Compound & Space group & Method & Remark & net magnetic moment μ [μ_B/atom] \\
\hline
ErZnAsO & No. 129 & HSE06 & 4f moments left out & 0.00 \\
La$_4$Ge$_2$I$_3$ & No. 164 & r²SCAN+rVV10 & - & 0.00 \\
brannerite-type CuV$_2$O$_6$ & No. 12 & r²SCAN+U & - & 0.00 \\
Hf$_2$AlSi & No. 38 & r²SCAN & - & 0.00 \\
δ-TaN & Fm-3m & r²SCAN & - & 0.00 \\
kappa-phase Zr$_9$Mo$_4$O$_3$ & - & HSE06 & - & 0.00 \\
Ag$_6$TcF$_{12}$ & No. 148 & r²SCAN & - & 0.05 \\
ordered SrHf$_{0.25}$Ti$_{0.75}$O$_3$ & No. 107 & HSE06 & - & 0.00 \\
LaCuSb$_2$ & No. 129 & r²SCAN & - & 0.00 \\
AsSeS & No. 12 & r²SCAN+D4 & - & 0.00 \\
Pd5Cd2In & I4/mmm & r²SCAN+rVV10 & - & 0.00 \\
Ta$_2$Cr$_2$C$_3$ & No. 166 & r²SCAN & - & 0.00 \\
Mg6TiO8 & Fm-3m & r²SCAN & - & 0.00 \\
CaV2O6 & C2/m & r²SCAN+U & - & 0.00 \\
Ru$_3$Al$_2$Si & No. 71 & r²SCAN & - & 0.00 \\
CuZnW$_2$O$_8$ & No. 2 & r²SCAN+U & the magnetic order is undecided & 0.08 \\
Tm$_2$Te$_5$ & No. 63 & r²SCAN+rVV10 & 4f moments left out & 0.00 \\
Nd2O2S & P-3m1 & HSE06 & 4f moments left out & 0.00 \\
TiSi2-type TiGe$_2$ & - & r²SCAN & - & 0.00 \\
CaGa$_2$O$_4$ & No. 11 & r²SCAN & - & 0.00 \\
CaLaAlO$_4$ & No. 63 & r²SCAN & - & 0.00 \\
ordered Mg$_2$Ge$_{0.5}$Si$_{0.5}$ & No. 166 & r²SCAN+rVV10 & - & 0.00 \\
BaCdSbF & P4/nmm & r²SCAN & - & 0.00 \\
Tl$_2$Pt$_2$O$_7$ & No. 227 & r²SCAN & - & 0.00 \\